## bare monoclinic-phase HfO2 (-111) substrate, surface Hf atom (bonded to 6 O, and to F of the adsorbate; 1.3 Å below the adsorbate-free surface's top heavy atom) beside reacted HF (split into F (on Hf) and H (on O)), adsorbed at a surface density of 0.76 × 10¹⁴ per cm²
HSE06 ΔSCF on r2SCAN+rVV10 geometries results
remark: its lab check passed, but had no case like this; other products may be lower; less sure for a transition metal in a compound
Hf 4f7/2 BE shift from the substrate signal: -0.03 eV

## bare Cu(111), band of the C-C stretch of CH bonded to two C (mixed with the C-C stretch of CH bonded to two C and Cu; the 2nd highest in wavenumber of 3 such; one mode per cell) at the reacting site after the step aniline → NHPh* + H* (aniline dissociates at a bond to H), 0.9 nm² cell
r2SCAN+rVV10 results
remark: the product may have lower forms
average length of the bonds undergoing the stretching vibration: 1.397 Å
Cartesian interatomic force constant along the bond: 30.9 eV/Å²
portion of the band attributable to the stated motion: 76 %

## α-quartz silica, Si vacancy defect, total spin moment of 0 μB in the -2 charge state and 1 μB in the -3 charge state
HISS results
remark: a lower electronic state was found; an unsure charge correction; one vibration describes it poorly; such values missed their lab check
S (q = -2, from the q = -3 geometry): 110
effective phonon energy ħΩ in charge state -2, along the -2/-3 configuration coordinate: 39 meV
effective phonon energy ħΩ in charge state -3, along the -2/-3 configuration coordinate: 19 meV

## SiO2 on (11-20) 4H-SiC, C atom (bonded to 4 Si at 1.83 to 2.10 Å; 1.3 Å from the defect's centre; 0.7 Å into the 4H-SiC from the interface) at an O vacancy (charge 0; 0.6 Å into the amorphous SiO2 from the interface) in a stack
r2SCAN ΔSCF on HSE06 geometries results
remark: atoms' shifts narrowly missed their lab check; one small model of the interface
C 1s BE shift vs. the same atom without the defect: -1.41 eV

## Sc-substituted wurtzite GaN (8.33% cation-site substitution), ε = -3% (biaxial), (0001) film, Ga44Sc4N48 SQS supercell, collective wurtzite-to-wurtzite inversion via the layered-hexagonal geometry
r2SCAN+rVV10 results
volume per cation at the transition state: 24.34 Å³
c/a ratio in the transition-state geometry: 1.870
calculated Eg (at the transition state): 2.1 eV

## product complex of the gas-phase silylation Co(acac)2 + SiH4 → Co(SiH3)(acac) + Hacac, quartet; Hacac: acetylacetone (enol), acac: acetylacetonate
PW6B95-D3(BJ)//ωB97X-D3(BJ) results
remark: not checked against measurements
298 K enthalpy referenced to the isolated reactants: 93.4 kJ/mol

## wurtzite gallium nitride, Fe atom occupying a Ga lattice site paired with a N vacancy defect, charge 0, spin 2, about Cs symmetry, nucleus: Ga with 4 N at 1.95 Å, 3.22 Å from the atom with the most spin
PBEsol on HSE06 geometries results
remark: the isotropic part lacks core polarization
⁶⁹Ga isotropic hyperfine coupling: 14.6 MHz
dipolar hyperfine coupling T(⁶⁹Ga) (A∥ = A_iso + 2T): 1.35 MHz

## F_O in a-InGaZnO4, oxygen site, original nearest neighbors: Ga 1.83 Å, Zn 1.93 Å, Zn 1.96 Å
HSE06 (relaxed in HSE06) results
remark: a learned potential made the glass; not checked against measurements; one site in one model; the ion has left its site, so it's more like an interstitial near a neutral vacancy
(+/−) defect level below the bottom of the conduction band: -0.72 eV

## gas-phase dissociative ionization e⁻ + BCl(NMe2)2 → B(NMe2)2 + Cl⁺ + 2 e⁻
r2SCAN-D4//ωB97X-D3(BJ) results
remark: not checked against measurements
reaction threshold energy from thermochemistry at 0 K: 18.10 eV

## the reaction CH3OH* + F* → CH3O* + HF* on Mo(110) precovered with 7.1 F per nm², 1.12 nm² cell
RPBE//rev-vdW-DF2 results
remark: the layer rearranges into a higher form than its reference, and a lower one may exist
ΔE‡ from the separately adsorbed reactants: 0.32 eV
transition-state destabilization relative to the clean surface, both energies referenced to the gas (positive = less stable): 0.36 eV

## gas-phase reaction SiCl(NH2)3 → SiCl(NH2)2 + NH2
a collision-limit estimate on ωB97M(2)//PBE0-D3(BJ) results
remark: not checked against measurements
log10 of the upper-bound first-order rate constant (s⁻¹) in the high-pressure limit at 200 °C: -33.2
log10 of the upper-bound first-order rate constant (s⁻¹) in the high-pressure limit at 300 °C: -24.1
log10 of the upper-bound first-order rate constant (s⁻¹) in the high-pressure limit at 400 °C: -17.7

## gas-phase dissociation SiMe(OEt)2⁺ → SiMe(OEt) + OEt⁺ (rearranged)
ωB97M-V//ωB97X-D3(BJ) results
remark: not checked against measurements
ΔE of dissociation at 0 K: 3.78 eV

## monoclinic (P21/c) HfO2 where Gd occupies 3.12% of the cation sites and F occupies 1.56% of the anion sites, cell and ions relaxed to zero stress, single Hf31GdO63F SQS cell
r2SCAN+rVV10 results
mean static dielectric constant at fixed strain: 17.2
lowest principal low-frequency permittivity at constant strain, electronic plus ionic: 14.2
intermediate principal static κ at fixed strain: 18.0
largest principal static dielectric constant at fixed strain: 19.5

## substitutional CO on the Se site in a freestanding 2H-WSe2 monolayer
rev-vdW-DF2 results
remark: not checked against measurements
formation energy when neutral (from graphite, O2 gas and solid Se): 0.67 eV

## dinickel silicide (Ni2Si) (Pnma), Cl atom occupying a Ni lattice site, Ni (4c), 1NN: Si, 2.32 Å
PBEsol + defect scattering theory results
remark: not checked against measurements
Tr(Δρ0)/(3c) (c → 0): 34.4 μΩ cm per at.%

## diamond cubic Si (Fd-3m), C on Si's site next to Ga on Si's site, charge -1, C3v symmetry, local vibrational mode: the highest of 2, 2-fold degenerate
r²SCAN results
kinetic energy distribution (KED) fraction for the C atom in the defect: 0.81
maximum kinetic energy distribution (KED) fraction among the 3 silicon atoms 1.97 Å from the defect's carbon: 0.06
fraction of the mode's kinetic energy on a Si atom 1.97 Å from the defect's C atom (2nd largest fraction among 3 such atoms): 0.06
3rd largest fractional contribution to the mode kinetic energy among the 3 Si neighbors 1.97 Å away from the C of the defect: 0.06

## single Ir adatom on a pseudomorphic Pt monolayer on Ir(111)
transition-state theory on PBEsol with r2SCAN+rVV10's prefactor results
remark: not checked against measurements; functionals disagree on its spin; the added element's arrangement is assumed
per-path rate constant for hopping in the lowest-barrier direction at 25 °C: 3.8e+07 s⁻¹
per-path rate constant for hopping in the lowest-barrier direction at 100 °C: 3.3e+08 s⁻¹
per-path rate constant for hopping in the lowest-barrier direction at 250 °C: 3.9e+09 s⁻¹
per-path rate constant for hopping in the lowest-barrier direction at 400 °C: 1.5e+10 s⁻¹

## Al0.83Sc0.17N:Ga (50 cat%), layered hexagonal structure with the layers fixed flat, cell and ions relaxed to zero stress, single Ga24Al16Sc8N48 SQS cell
DFT-LDA results
lattice parameter a: 3.350 Å
c-axis lattice parameter: 4.399 Å

## gas-phase dissociative electron attachment e⁻ + MeSH → SMe⁻ + H, parent molecule: methanethiol
ωB97M-V//ωB97X-D3(BJ) results
remark: not checked against measurements
reaction threshold energy from thermochemistry at 0 K: 1.86 eV

## amorphous 1:4:1 indium-gallium-zinc oxide, Ga atom (neighbours O at 1.88, 1.92, 1.93, 1.95 and 1.97 Å; nearest metal Ga at 2.93 Å; 2.12 Å from the defect) at an O vacancy (charge +2; the missing O was bonded to 3 Ga; nearest metals Ga at 1.8 Å, Ga at 2.1 Å, Ga at 2.3 Å, In at 2.8 Å and Ga at 3.3 Å)
r²SCAN results
remark: not checked against measurements; a learned potential made the glass; includes a lasting rearrangement of the glass; without the cell's charged background, about 0.2 eV higher per unit of positive charge; with the core hole its sign may differ
initial-state contribution to the Ga 1s binding energy shift from the average over Ga atoms in the defect-free film: 0.09 eV
initial-state Ga 1s core-level shift (CLS) from the same atom's binding energy in the pristine structure: 0.67 eV

## wurtzite Al0.83Sc0.17N with Lu on 8.33% of the cation sites, stress-free, one quasi-random Al36Sc8Lu4N48 cell, uniform polarization reversal through the layered hexagonal structure
r²SCAN results
remark: not checked against measurements
switching barrier Eb: 149.3 meV per formula unit
ΔE(reversed − initial), same dopant site occupancy: 3.9 meV per formula unit
ferroelectric polarization Ps along c, half of the total reversal 2P_s: 116.2 μC cm⁻²

## (0001) plane of graphite, one impact of a neutral 5 eV Ar atom, approach at 60° from perpendicular, extrapolated incoming path passing two first-layer C atoms at 1.74 and 1.03 Å, target temperature 0 K, depth increasing inward from the highest host atom
r2SCAN molecular dynamics results
remark: one trajectory, not a mean
depth coordinate of the projectile at time 1.3 fs: -3.47 Å
depth coordinate of the projectile at time 15.6 fs: -3.11 Å
depth coordinate of the projectile at time 28.6 fs: -2.80 Å
depth coordinate of the projectile at time 41.6 fs: -2.52 Å
depth coordinate of the projectile at time 57.2 fs: -2.30 Å
depth coordinate of the projectile at time 72.8 fs: -2.26 Å

## reaction Al(CH3CH(CH2)CH3)(dmap)* → Al(dmap)* + CH3CH(CH2)CH3* on Al/Ni-terminated NiAl(110), dmap: 1-dimethylamino-2-propoxide
r2SCAN+rVV10//rev-vdW-DF2 results
remark: the same calculation in rev-vdW-DF2 missed its lab check
forward activation barrier from the adsorbed reactant: 1.08 eV

## zinc-blende indium phosphide, As atom occupying an In lattice site, q = +2, without phonon-carrier scattering
r2SCAN + T-matrix and Boltzmann transport results
remark: this method missed its lab check on dopants that give free carriers; the defect's scattering is probably a little low
lattice thermal conductivity κL (300 K, 1e17 defects/cm³): 64.1 W m⁻¹ K⁻¹
lattice thermal conductivity κL (300 K, 1e18 defects/cm³): 63.1 W m⁻¹ K⁻¹
lattice thermal conductivity (LTC) with 1 × 10^19 defects/cm^3 at T = 300 K: 55.3 W m⁻¹ K⁻¹
lattice contribution to the thermal conductivity at 300 K with 1 × 10²⁰ defects per cm³: 32.5 W m⁻¹ K⁻¹
lattice thermal conductivity at 300 K for a defect concentration of 1 × 10²¹ cm⁻³: 15.1 W m⁻¹ K⁻¹

## ferroelectric LiTaO3 (R3c), interstitial F
r²SCAN results
shortest F–Li bond length, q = -1: 1.81 Å

## OH-terminated amorphous Al2O3 (7.2 OH nm⁻²), reaction O-[C3H9Si]* + GaCl3 → O-GaCl2* + [C3H9Si]Cl at a full inhibitor layer of (dimethylamino)trimethylsilane (bound by SiMe3(NMe2) + H* → SiC3H9* + C2H7N; 2.7 per nm²), 1.11 nm² periodic slab, gas held at 10 Pa
transition-state theory on HSE06-D3(BJ)//r2SCAN+rVV10 results
remark: not checked against measurements; one patch of a glass that a learned potential made; the slab has a lower form; with estimated vibrations
log10 of the net turnover frequency in s⁻¹ at 150 °C, neglecting competing reactions: -6.5
log10 of the net turnover frequency in s⁻¹ at 250 °C, neglecting competing reactions: -3.3
log10 of the net turnover frequency in s⁻¹ at 350 °C, neglecting competing reactions: -2.8

## B4 zinc oxide, O vacancy defect paired with an O vacancy defect, ground-state configuration in each charge state
DD-r2SCAN results
remark: not checked against measurements
minimum eigenvalue of the elastic dipole tensor P(q = +2), electron chemical potential at the VBM (positive for a defect that expands the host): 2.9 eV
second-largest principal value of the elastic dipole tensor Pij at q = +2 with the Fermi level at the valence band edge (positive sign for expansion): 5.5 eV
P1 in the +2 charge state for EF = Ev (elastic dipole principal values ordered P1 ≥ P2 ≥ P3, positive for dilatation of the crystal): 8.6 eV

## missing O atom near the interface of amorphous Al2O3 with amorphous InGaZn4O7, 5.0 Å from interface 1 in a-InGaZn4O7, coordinated by 1 Ga and 3 Zn
HSE results
remark: one site in one model; includes a wider rearrangement of the stack; a lower structure may be missing; this method missed its lab check
effective U for charge state +1: -1.32 eV

## gaseous Si2HCl5⁺, doublet, cation of: pentachlorodisilane
ωB97X-D3(BJ) results
zero-point energy correction: 0.508 eV
lowest harmonic vibrational wavenumber: 31 1/cm
highest vibrational frequency in the harmonic approximation: 2302 1/cm

## F adatom on clean W(110), adsorbate surface density 0.88 × 10¹⁸ m⁻²
r2SCAN+rVV10 results
surface deformation energy: 0.12 eV
interaction energy of the deformed adsorbate and surface: -5.11 eV
nonlocal dispersion contribution to the adsorption energy: -0.09 eV
ZPE change on adsorption: 0.04 eV
maximum adsorbate vibrational wavenumber (harmonic approximation): 417 1/cm

## gas-phase reaction AlH2(CH3CH(CH3)O) → AlH3 + CH3C(CH3)O
r2SCAN-D4//PBE0-D3(BJ) results
remark: the same calculation in ωB97M-V missed its lab check on main-group barriers; the saddle lies below the separated products
activation enthalpy at 298 K (one step): 112.1 kJ/mol

## the gas-phase protolysis RhCp(CO)2 + N2H4 → Rh(NH2NH)(CO)2 + CpH
r2SCAN-D4//ωB97X-D3(BJ) results
remark: the same calculation in ωB97M-V missed its lab check on activation energies
ΔH‡(298 K) relative to separated reactants on the singlet surface: 95.7 kJ/mol